Calculated properties

Formula, Case, Functional, Remark, Frozen-geometry removal energy E_rem of neutral HfF [eV]
"rearranged form of bare monoclinic HfO2(001), then modified (O replaced by 2 F: 11.4 per nm²)", "recoil ejection of HfF from the surface, kick along the outward normal to the group HfF as a whole with ligands that it shared with its neighbours, which has 2 Hf-O, 4 Hf-F and 1 F-Hf bonds to the surface and whose Hf lies 1.22 Å below the highest atom, 1.06 nm² cell at 0 K", r2SCAN+rVV10 on r2SCAN geometries, not checked against measurements, 22.74